rhombohedral HfZr$_{3}$C$_{3}$N (space group R3m, no. 160)
functional: r2SCAN
interband imaginary permittivity ε″ at 0.5 eV: 30
interband imaginary permittivity ε″ at 0.75 eV: 19
interband imaginary permittivity ε″ at 1 eV: 10
interband imaginary permittivity ε″ at 1.25 eV: 9.5
interband imaginary permittivity ε″ at 1.5 eV: 7.5
interband imaginary permittivity ε″ at 2 eV: 6.5

tetragonal barium copper arsenide BaCu$_{6}$As$_{4}$ (space group I4/mmm, no. 139)
functional: r2SCAN
interband imaginary permittivity ε″ at 0.5 eV: 57
interband imaginary permittivity ε″ at 0.75 eV: 35
interband imaginary permittivity ε″ at 1 eV: 30
interband imaginary permittivity ε″ at 1.25 eV: 19
interband imaginary permittivity ε″ at 1.5 eV: 10
interband imaginary permittivity ε″ at 2 eV: 2.1